First-principles data

intermetallic MgTa3Ru4 (I4/mmm) by PBEsol + spin-orbit coupling => critical temperature for superconductivity with Coulomb parameter μ* = 0.10 0.85 K, critical temperature for superconductivity with Coulomb parameter μ* = 0.16 0.12 K
Rh6SnSb (rhodium tin antimonide) (Fm-3m) by r2SCAN => critical temperature for superconductivity with Coulomb parameter μ* = 0.10 1.5 K, critical temperature for superconductivity with Coulomb parameter μ* = 0.16 0.35 K
intermetallic Sc2MgIr4Ga (P4/mmm) by r2SCAN => critical temperature for superconductivity with Coulomb parameter μ* = 0.10 0.00 K, critical temperature for superconductivity with Coulomb parameter μ* = 0.16 0.00 K
ScOsGe (P-62m) by r2SCAN => critical temperature for superconductivity with Coulomb parameter μ* = 0.10 0.30 K, critical temperature for superconductivity with Coulomb parameter μ* = 0.16 0.00 K